| formula | symmetry | case | functional | DOS within ~0.2 eV of EF [states/eV per atom] | average Fermi velocity [10⁵ m/s] | E(ε) − E(0) [meV per atom] | applied uniaxial stress (σ > 0 for tension) [GPa] |
|---|---|---|---|---|---|---|---|
| tetragonal Au3Cd | I4/mmm | ε_[110] = +2%, uniaxial | BEEF-vdW | 0.296 | 13.48 | 1.183 | 0.908 |